LDA gives Ge₄Sn₄SeSTe₆ (I4mm) (remark: doubtful: it includes the strain energy of another functional's geometry) a mixing enthalpy with respect to P4mm Ge₂Sn₂STe₃ and P4mm Ge₂Sn₂SeTe₃ of 0.645 meV atom⁻¹.